First-principles data

Crystal  Space group  Case  Method  Remark  Result
amorphous InGaZnO_x (In/Ga/Zn molar ratio 3/1/1)  -  O atom (bonded to 1 In and 2 Ga; 3.31 Å from the defect) at interstitial H (charge -1; as a hydroxyl; nearest metals Ga at 2.5 Å, In at 2.6 Å, In at 2.6 Å, Ga at 2.6 Å and In at 3.1 Å)  DFT-r2SCAN  such values missed their lab check; a learned potential made the glass; metals trap two of the electrons, and in HSE06 such forms are almost never as stable as charge +1  ¹⁷O quadrupole coupling constant (C_Q) 5.04 MHz; asymmetry η$_{Q}$ of the quadrupole coupling tensor 0.77
one Ru adatom on free-standing monolayer h-BN carrying a single Stone-Wales defect  -  at the saddle point for penetration through the sheet  r²SCAN+rVV10  the atom heals the defect  height above the mid-plane of the sheet -1.83 angstrom; atoms-in-molecules (AIM) charge on Ru 0.25 e; Hirshfeld-partitioned spin magnetization on Ru 1.83 μB; nearest-neighbour Ru–N distance 2.11 angstrom; nearest-neighbour Ru–B distance 2.16 angstrom
ruthenium monosilicide (RuSi)  Pm$\bar{3}$m, #221  vacancy-mediated titanium diffusion, substitutional on the Ru site, paired with a Ru vacancy, chemical potentials limited by the elemental phases or spontaneous vacancy formation, competing compounds neglected  optB86b-vdW on r²SCAN geometries  the same calculation in r2SCAN missed its lab check; an upper bound; sensitive to the numerical settings; diffusion in real samples may be far faster  activation energy of diffusion with equilibrium vacancies, Ru-rich 4.63 eV; activation energy of diffusion with equilibrium vacancies, Si-rich 4.02 eV
Cl at the (10$\bar{1}$3)[1$\bar{2}$10] symmetric tilt grain boundary in hcp Ru  -  substitutional at Ru site, 4.5 solute atoms/nm²  LAK + Landauer transport  the same calculation in r2SCAN missed its lab check on pure metals' clean boundaries; may not be converged  solute-induced increase in specific grain boundary resistance 0.285 fΩ m²; RA product 0.603 fΩ m²; R̄ 51.6 %; Landauer conductance per unit area 0.8559 ×10¹⁵ S/m²
α-cristobalite SiO2(101) with 4.9 single silanols per nm²  -  band of the Si-O stretch of O bonded to Mg and Si (the lower in wavenumber of 2 such; one mode per cell) at the reacting site before the step Mg-O-H* + Hf(NMe2)4 → Mg-O-Hf(NMe2)3* + HNMe2 (earlier: MgCp2 binds at O-H and loses Cp as CpH, then H2O replaces the grafted group's Cp with OH, releasing CpH), 1.6 nm² cell  r²SCAN+rVV10  not checked against measurements; other bonds also changed, which the equation doesn't show  infrared intensity I$_{⊥}$ (per cell, field perpendicular to the surface plane) 91 km/mol
amorphous In-Ga oxide (In:Ga = 3:1)  -  O atom (bonded to 3 In and 1 Ga at 1.89 to 2.41 Å), defect-free, quenched sample 8  r²SCAN with semicore states  such values missed their lab check; a learned potential made the glass  ¹⁷O quadrupole coupling constant (C_Q) -2.35 MHz
the aqueous oxidation of the Si-C bond of SiF3-CH2SiH3 (a cluster model of SiC or SiCO) by HO2⁻  -  3 further explicit waters, etchant at 1 mol/L, multistep oxidation  PBE0-D3(BJ)/SMD//B3LYP-D4  this method missed its lab check; no saddle was found, so a constrained structure stands in for it; in ωB97M-V/SMD it lies below a neighboring minimum, so is no barrier from that side  free energy of the Si–O bond-forming transition state TS1 relative to the isolated reactants at 25 °C 24.9 kJ/mol
W(110) (clean surface)  -  surface W atom (bonded to 10 W, and to O of the adsorbate; level with the adsorbate-free surface's top heavy atom; one of 2 alike) beside reacted SOCl2 (split into S (on W), O (on W) and 2 × Cl (on W)), coverage = 0.88/nm2  r²SCAN on r²SCAN+rVV10 geometries  other products may be lower  W Bader charge (ground state) 0.35 e; final-state partial charge on W from Bader analysis, including the charge of the core hole -0.21 e; range of initial-state W 4f7/2 core-level shifts among like atoms (max − min) 0.19 eV
Al(C$_{2}$H$_{5}$)(dmap)* → Al(C$_{2}$H$_{5}$)* + dmap* step on the Al-terminated (10$\bar{1}$1) facet of Ni$_{2}$Al$_{3}$  -  dmap: 1-dimethylamino-2-propoxide  harmonic transition-state theory on r²SCAN+rVV10//rev-vdW-DF2  the same calculation in rev-vdW-DF2 missed its lab check on barriers; DFT didn't follow the whole path  log10(k$_{f}$/s⁻¹) at 200 °C 3.3; log10(k$_{f}$/s⁻¹) at 300 °C 5.0; log10(k$_{f}$/s⁻¹) at 400 °C 6.2; log10 of the site-normalized backward rate constant in s⁻¹ at unit coverages, 300 °C 3.1
monoclinic gallium oxide  -  phosphorus interstitial defect, net charge +5 per defect, number density 1 x 10^20/cm^3, scattering by free charge carriers excluded  PBEsol (partly with r²SCAN force constants) + T-matrix and Boltzmann transport  the same calculation in r2SCAN missed its lab check on dopants that give free carriers; the defect's scattering is probably a little low; the longest shear waves are probably too slow; rough, as a distortion around the defect is nearly unstable  mean inverse phonon lifetime at 1 THz from defect-induced force-constant changes alone 440 ns⁻¹
MFM capacitor at V = 0 (film: Pca21 Hf$_{0.5}$Zr$_{0.5}$O$_{2}$ (001), both electrodes: Mo (110))  -  8 cation planes thick, ordered alloy, bcc Mo strained to fit the film, abrupt single-domain model, polarization counted from cubic fluorite, with Hf in place of all the outermost cations at its top interface, polarized toward the top interface, at the interface that the polarization points toward  r²SCAN+rVV10  not checked against measurements  N$_{contacts}$/A for O(film)–Mo(electrode) 11.4 per nm²; shortest contact distance between film O and electrode Mo atoms 2.12 angstrom; mean contact distance d(O_film–Mo_electrode) 2.19 angstrom; N$_{contacts}$/A for Hf(film)–Mo(electrode) 27.8 per nm²; shortest contact distance between film Hf and electrode Mo atoms 2.79 angstrom; mean contact distance d(Hf_film–Mo_electrode) 3.22 angstrom
wurtzite-type ZnO with lithium substituted on 8.33% and yttrium on 8.33% of the cation sites  -  zero pressure, one Zn$_{40}$Li$_{4}$Y$_{4}$O$_{48}$ SQS  DFT (LDA)  not checked against measurements  stiffened longitudinal acoustic velocity along c 5.94 km s⁻¹